2H-VS2 by PBE+D3(BJ) => density of states within about 0.2 eV of the Fermi level 0.451 states/eV per atom, spin polarisation near the Fermi level -35.37 %, largest spin moment on one atom 0.720 μB
zinc-blende Sn0.5Ge0.5 by r²SCAN => volume 28.8 Å³ per atom
CdZn2SSe2 (Cm), (010) surface, 8.1 Å film by HSE06+D3(BJ) => computed smallest direct gap 2.789 eV
cubic perovskite BaSnO3, neutral vacancy on the Ba sublattice (V_Ba), 40-atom supercell, referenced to the pure elements by MACE-MPA-0 (machine-learned potential) => formation energy 7.84 eV
RhCo (P-6m2), (11-20) surface, 6.5 Å film by GGA-PBEsol => work function 4.54 eV
CaCuAlSb2 (#156) by MACE-MPA-0 (machine-learned potential) => lowest optical phonon at the zone centre (negative if imaginary) 45.33 cm⁻¹
K2SbNbO6 (Amm2), N substituting for O (next to 2 Nb), 8.33% N by PBE0 (remark: doubtful: the k-mesh, or the interpolation on it, may be too coarse) => computed gap between filled and empty levels 0.000 eV
CdCl2 (Pnnm), (001) surface, 3.9 Å film by HSE06 => electron affinity 4.14 eV